Computed values

CaZrPd4P4 (C2/m, #12) | LAK | theoretical band gap 0.00 eV
ordered HgS0.5Se0.5 (P3m1, #156), biaxially strained by +3% in the (0001) plane | mBJ | theoretical band gap 0.33 eV